With r²SCAN+rVV10, we obtain for CoCp2 adsorbed on α-quartz SiO2(0001) with 9.7 geminal silanols per nm² (non-dissociative adsorption, θ = 0.70 nm⁻²) a shortest nonbonded distance from Co of the adsorbed species to H of the substrate surface of 2.64 Å, a largest change in Co–C bond distance upon adsorption of 0.065 Å and a largest Δr(C–C) upon adsorption of -0.029 Å.